First-principles data

Compound & Space group & Theory & Cell length a [Å] & Length of lattice vector b [Å] & Length of lattice vector c [Å] & Density ρ [g/cm^3] & Mean nearest-neighbour distance [Å] & Mean interatomic distance between gallium and its 4 nearest neighbouring atoms [Å] \\
\hline
monoclinic copper gallium sulfide (Cu₂GaS₃) & Cm, monoclinic & r²SCAN & 6.465 & 11.18 & 3.667 & 4.458 & 2.266 & 2.293 \\